Computed values

DFT-HSE06 run on PtTe2 in P-3m1, +2% biaxial strain in the (0001) plane, other dimensions held finished: density of states within about 0.2 eV of the Fermi level = 0.313 states/eV per atom, mean Fermi velocity = 5.326 10⁵ m/s, energy relative to the unstrained cell = 12.96 meV/atom, mean in-plane stress, positive in tension = 4.066 GPa
WC run on ReNiSn in F-43m, on the lattice of MnNiSn finished: net moment = 0.64 μB per atom
DFT-PBEsol run on CoNi2Ga in P4/mmm finished: density = 9.271 g/cm³, mean distance to the nearest neighbour = 2.484 Å, lattice constant a = 3.513 Å, lattice constant c = 3.570 Å, mean distance from the Ga site to its 12 nearest neighbours = 2.498 Å
DFT-r2SCAN run on Co2PtAl4 in Imm2 finished: lattice constant a = 2.783 Å, lattice constant b = 3.552 Å, lattice constant c = 18.72 Å, density = 7.553 g/cm³, mean distance to the nearest neighbour = 2.467 Å